First-principles data

formula  symmetry  case  functional  result
vanadium tin sulfide VSnS<sub>4</sub>  -  2D sheet, +0.75% equibiaxial in-plane strain  DFT-LDA  DOS within ~0.2 eV of E<sub>F</sub> 0.529 states/eV per atom; spin polarisation in the vicinity of the Fermi level 6.91 %; largest single-site spin moment (m<sub>max</sub>) 0.245 μB; strain energy per atom 0.790 meV atom⁻¹; mean in-plane stress (σ<sub>xx</sub> + σ<sub>yy</sub>)/2 (negative in compression) 0.637 N/m
tantalum niobium nitride Ta<sub>5</sub>NbN<sub>6</sub>  #174  -  PET-OMAD-S (machine-learned potential)  shear modulus (VRH average) 176.2 GPa; polycrystalline Young's modulus (Hill) 439.7 GPa; single-crystal elastic constant C11 483.5 GPa; single-crystal elastic constant C12 206.5 GPa; single-crystal elastic constant C13 153.5 GPa; single-crystal elastic constant C33 622.5 GPa